DFT results

According to GGA-PBE, cubic perovskite TaKO3 (remark: doubtful) has a hole mass (harmonic mean over directions) of 1.531 m_e. At the rVV10 level, W shows a density of states within about 0.2 eV of the Fermi level of 0.442 states/eV per atom and a mean Fermi velocity of 7.826 10⁵ m/s. According to GGA-PBE, ZnMg5O6 (No. 12) (ε_biax = +2% in the (001) plane) has a longest distance from O to its first shell of neighbours of 2.211 Å and a strain normal to the (001) plane of -1.195 %. According to PBE+SOC, AlInB2Sb4 (No. 8) has a density of states within about 0.2 eV of the Fermi level of 0.123 states/eV per atom. According to r2SCAN+rVV10, WVS4 (No. 8) has a density of states within about 0.2 eV of the Fermi level of 0.446 states/eV per atom. At the GGA-PBE level, ZrHfO4 (No. 59) (remark: doubtful: it includes the strain energy of another functional's geometry) shows a formation energy of -3.4 eV per atom. At the r2SCAN+D3(BJ) level, B3 AlP shows a shear modulus (Hill average) of 52.24 GPa, a Young's modulus (Hill average) of 132.1 GPa, an elastic constant C11 of 140.1 GPa, an elastic constant C12 of 69.87 GPa and an elastic constant C44 of 68.20 GPa. At the GGA-PBEsol level, AlCuMo3Nb3 (No. 146) (sheared by +1.2% between the [11-20] and [0001] axes) shows a mean distance to the nearest neighbour of 2.553 Å, a shortest distance from Mo to its first shell of neighbours of 2.474 Å and a longest distance from Mo to its first shell of neighbours of 3.124 Å. At the SevenNet-0 (machine-learned potential) level, Ga6NP5 (No. 21) shows an elastic Debye temperature of 332.2 K. According to GGA-PBEsol, a sheet of Sn2SeTe (+1% biaxial strain in its plane) (remark: doubtful) has a mean electron effective mass of 0.08 electron masses. At the CHGNet 0.3.0 (machine-learned potential) level, BiAgSeTe (No. 160) (ε_biax = +2.4% in the (11-20) plane) shows an energy relative to the unstrained cell of 0.241 meV/atom and a mean in-plane stress, positive in tension of 0.030 GPa. According to GGA-PBEsol, zinc-blende BP (uniaxial strain ε = -0.5% along [111]) has a lattice constant a of 4.514 Å, a density of 3.017 g/cm³, a mean distance to the nearest neighbour of 1.950 Å, a shortest distance from P to its first shell of neighbours of 1.950 Å, a longest distance from P to its first shell of neighbours of 1.956 Å and a mean transverse strain of 0.049 %. Experiment gives unstrained BP (cubic, F-43m) a density of 2.97 g/cm³. Experiment gives unstrained BP (zincblende, F-43m) a = 4.54 Å (298 K). According to SevenNet-l3i5 (machine-learned potential), inverse spinel Ga2MgO4 (No. 74) has a formation energy of -2.1 eV per atom. According to GGA-PBE, CaBa3H8 (No. 221) has an elastic constant C44 of 19.86 GPa, a Poisson's ratio (Hill average) of 0.235, a longitudinal speed of sound in a polycrystal of 4.129 km/s, a transverse speed of sound in a polycrystal of 2.430 km/s and an elastic Debye temperature of 300.6 K. According to RPBE, Mn2IrBa3O9 (No. 160) (ε_biax = -4.5% in the (0001) plane) has a largest spin moment on one atom of 2.471 μB. At the GGA-PBE level, rutile TiO2 (No. 136) (ε_biax = +2.4% in the (110) plane) shows a lattice constant a of 4.683 Å, a lattice constant c of 3.036 Å, a density of 3.985 g/cm³, a mean distance to the nearest neighbour of 1.986 Å, a shortest distance from Ti to its first shell of neighbours of 1.972 Å and a longest distance from Ti to its first shell of neighbours of 2.064 Å. Experimentally, unstrained TiO2 (rutile, P42/mnm) has a = 4.594, c = 2.962 Å and a density of 4.2 g/cm³. At the HSE06@PBE level, K2GeF6 (No. 164) (+1.5% strain along [0001], no Poisson relaxation) shows a calculated band gap of 8.4 eV. According to GGA-PBEsol, TiWO4 (No. 65) has a lattice constant a of 6.622 Å, a lattice constant b of 6.851 Å, a lattice constant c of 2.835 Å, a density of 7.637 g/cm³, a mean distance to the nearest neighbour of 1.968 Å and a shortest distance from O to its first shell of neighbours of 1.952 Å. According to BLYP, ZnCdCaS3 (No. 156) (ε_biax = +1% in the (0001) plane) has a calculated band gap of 1.4 eV. At the DFT-LDA level, Hf5C3Si2 (No. 12) (pressure: 3 GPa) shows a volume of 14 Å³ per atom. At the GFN1-xTB (tight binding) level, Ga4InAlN6 (No. 8) (sheared by +1.5% between the [100] and [010] axes) shows an energy relative to the unstrained cell of 0.459 meV/atom and a shear stress of 0.730 GPa. According to DFT-LDA, NbAlB4 (Pmmm) (+1.2% biaxial strain in the (100) plane) has a density of states within about 0.2 eV of the Fermi level of 0.229 states/eV per atom. At the DFT-LDA level, SnGe5Si2 (No. 156) (ordered P3m1 structure with 40% unlike-atom pairs) shows a density of states within about 0.4 eV of the Fermi level of 0.098 states/eV per atom. According to GGA-PBEsol, Nb6CN5 (No. 10) has a formation energy of -1.1 eV per atom.